Simulation summary

Q: What does HSE give for an Al atom (bonded to 4 O at 1.75 to 1.89 Å; 2.4 Å from the defect's centre; 2.2 Å into the amorphous Al2O3 from the interface at the Ga face (0001) of GaN) at an O vacancy with added H (charge +1; 0.7 Å into the amorphous Al2O3 from the interface at the Ga face (0001) of GaN) in a stack of Al₂O₃/GaN(0001) (remark: one small model of the interface; the glass has partly ordered)?
A: The intrinsic-atomic-orbital (IAO) charge of Al (ground state) is 1.33 e.

Q: What does HSE give for an Al atom (bonded to 4 O at 1.72 to 1.90 Å and 1 Cl at 2.43 Å; bonded to the added Cl; 0.8 Å into the amorphous Al2O3 from the interface) at an O vacancy with added Cl (charge +1; 2.1 Å into the amorphous Al2O3 from the interface) in a stack of amorphous Al2O3 on bixbyite In2O3(001) (remark: one small model of the interface; includes a wider rearrangement of the stack)?
A: The intrinsic-atomic-orbital (IAO) charge of Al (ground state) is 1.23 e.